Computed values

Crystal, Symmetry, Case, Method, Remark, Result
the reaction RhCl(PF3)* → Rh(PF3)* + Cl* on Rh(100), -, -, RPBE//rev-vdW-DF2, the top lies below the separated reactants or products, Ea from the adsorbed reactant 0.13 eV
1T-hafnium disulfide, "P-3m1, No. 164", "Ar interstitial defect (Ar_i), with the pure elements as reservoirs", rev-vdW-DF2 with HSE06 band edges, a lower state may be missing; not converged with the cell's size; not checked against measurements, defect formation energy at mid-gap 2.76 eV; defect charge state q (EF at midgap) 0.00 e
wurtzite AlN, P63mc, "interstitial N, charge -3, Cs symmetry, local vibrational mode: the only one found about its light atoms, mainly a stretch of Al-N", RPBE at r2SCAN's lattice, -, harmonic wavenumber 953 cm^-1
a-In–Ga–Zn–O with cation ratio In:Ga:Zn = 3:2:1, -, "O atom (bonded to 1 In and 2 Ga; 3.00 Å from the defect) at interstitial H (charge -1; as a hydroxyl; nearest metals Ga at 2.4 Å, In at 2.5 Å, In at 2.8 Å, In at 3.0 Å and In at 3.6 Å)", r²SCAN, "not checked against measurements; a learned potential made the glass; it may ionize in a larger cell; metals trap two of the electrons, and in HSE06 such forms are almost never as stable as charge +1; without the cell's charged background, about 0.2 eV higher per unit of positive charge; with the core hole its sign may differ", "O 1s BE shift (initial state only) vs. mean O BE of the defect-free film -0.09 eV; O 1s binding energy shift in the initial-state approximation, relative to the same atom without the defect 0.10 eV"
atomic Cl adsorbed on Ru/Si-terminated CsCl-type RuSi(110) precovered with 2.1 tmm per nm², -, "0.97 nm² cell, tmm: trimethylenemethane", rev-vdW-DF2, -, nearest surface Ru distance from adsorbate Cl 2.41 angstrom
rhodium aluminide, "Pm-3m, No. 221", "Li diffusion by exchange with a vacancy, on Rh's site, paired with a vacancy of Rh", PBEsol on r2SCAN geometries, not checked against measurements, solute–vacancy binding energy (positive = attractive) 0.06 eV
Ta(110) (clean surface), -, "ordered monolayer of the phosphonic acid C6H6F9O3P (R-PO(OH)2 → RPO3H* + ½ H2, R = 1H,1H,2H,2H-perfluorohexyl)", rev-vdW-DF2, "not checked against measurements; a small difference, which magnifies errors", "ΔE per added molecule (2.61 → 3.26 molecules/nm², ΔE < 0 favorable) -3.4 eV; ΔE per added molecule (3.26 → 3.72 molecules/nm², ΔE < 0 favorable) -3.1 eV"
clean RuAl(110), -, "etch step CH3F(g) → CH (on 2 Al and 2 Ru) + F (on 1 Al) + 2 H (each on 1 Al and 2 Ru) (CH3F breaking its C-F bond), 1.00 nm² cell", RPBE//r2SCAN+rVV10, not checked against measurements; its electronic state is in doubt; r2SCAN+rVV10's magnetism here may be an artefact, adsorption energy before reaction (negative if bound) 0.13 eV; energy change from the separated reactants to the product -1.64 eV
"monoclinic Hf0.25Zr0.75O2, space group P21/c, doped with aluminum (12.5% of cation sites) and containing 3.12% compensating oxygen vacancies", -, "stress-free, one quasi-random Zr21Hf7Al4O62 cell", r2SCAN+rVV10, -, volumetric mass density 6.572 g/cc; effective polar phonon frequency ω_eff 344 cm^-1
PCl3 adsorbed on clean cubic TaN(100) (distorted), -, "coverage 0.65 per nm², reacted: split into P (on N and Ta) and 3 × Cl (on Ta), 3 P-Cl bonds opened", r2SCAN+rVV10, "the thin slab distorts; the surface is metastable, as it has a lower form", minimum P-Ta distance between adsorbate P and surface Ta 2.48 angstrom; minimum Cl-Ta distance between adsorbate Cl and surface Ta 2.35 angstrom; minimum P-N distance between adsorbate P and surface N 1.73 angstrom
3R-molybdenum disulfide, "R3m, No. 160", Mn dopant on a Mo site (Mn_Mo), DD-RSH-CAM, this charge state isn't settled, "nearest-neighbour distance dNN of Mn (neighbour: S), charge 0 2.37 angstrom; manganese displacement from the lattice site in the 0 charge state 0.10 angstrom; nearest-neighbour distance dNN of Mn (neighbour: S), charge -1 2.36 angstrom; manganese displacement from the lattice site in the -1 charge state 0.10 angstrom; nearest-neighbour distance dNN of Mn (neighbour: S), charge -3 2.34 angstrom; manganese displacement from the lattice site in the -3 charge state 0.15 angstrom"
the reaction N2H4* → 2 NH2* on Ru(0001) precovered with 2.9 CH2CHCH2 per nm², -, 1.02 nm² cell, optB88-vdW//rev-vdW-DF2, not checked against measurements, reaction energy with each species adsorbed separately -1.95 eV
bare Mo(110), -, "surface Mo atom (bonded to 10 Mo, and to 2 O of the adsorbate; 0.1 Å above the adsorbate-free surface's top heavy atom) beside intact adsorbed SO2, coverage 0.89 per nm²", r2SCAN+rVV10, "at best metastable, as a reacted form is lower", shortest Mo–Mo bond 2.71 angstrom; d_max(Mo–Mo) 3.25 angstrom; Mo–O bond length to the adsorbate 2.28 angstrom
a-In–Ga–Zn–O with cation ratio In:Ga:Zn = 1:4:1, -, "O atom (bonded to 1 In, 1 Ga and 1 Zn; 2.67 Å from the defect) at interstitial H (charge +1; as a hydroxyl; nearest metals Ga at 2.4 Å, Ga at 2.4 Å, Zn at 2.4 Å, Ga at 2.8 Å and Zn at 3.1 Å)", r²SCAN, "not checked against measurements; a learned potential made the glass; without the cell's charged background, about 0.2 eV higher per unit of positive charge; with the core hole its sign may differ", "O 1s BE shift (initial state only) vs. mean O BE of the defect-free film -0.15 eV; O 1s binding energy shift in the initial-state approximation, relative to the same atom without the defect 0.13 eV"
Si2H6* dissociation to SiH3SiH2* + H* on the (111) face of Si-terminated CoSi2 carrying 1.8 PF3 per nm², -, 1.12 nm² cell, RPBE//rev-vdW-DF2, "the barrier may be far too high, as the top wasn't joined to the reactant; no saddle, as the path falls straight to the products; the reactant is unbound in this method, so this means little", "barrier along the proposed path, relative to the adsorbed reactant 0.51 eV"
Ta(CH3)3Cl2 adsorbed on the Al-terminated (110) face of Al3Ta after preadsorption of 7.2 CH3 species per nm², -, 1.4 nm² cell, optB88-vdW//rev-vdW-DF2, the same calculation in rev-vdW-DF2 missed its lab check on clean surfaces; the layer has a lower arrangement that the search missed, energy of adsorption (negative = exothermic) -0.50 eV